Calculated properties

compound; symmetry; functional; remark; E_f [eV atom⁻¹]; experiment
WC; Cmcm; r²SCAN; -; 0.34; WC (α, P-6m2): formation enthalpy -9.67 kcal/mol (298.15 K)
Ca2Pd4SiGeBi2; Amm2; SevenNet-0 (machine-learned potential); -; -0.61; -
ordered Si0.875Ge0.125; P-43m; RPA@r2SCAN; -; 0.00; -
Pt5Au; Cmmm; r2SCAN+SOC; doubtful: it includes the strain energy of another functional's geometry; 0.04; -
AgSc2In; Pmmm; r²SCAN; -; -0.44; -
MgHg2Te3; Cmc2_1; MACE-MPA-0 (machine-learned potential); -; -0.42; -
Ta2AlB; P63/mmc; LDA; -; -0.47; -
A15 Mo3Al; Pm-3n; r2SCAN+SOC; -; -0.26; -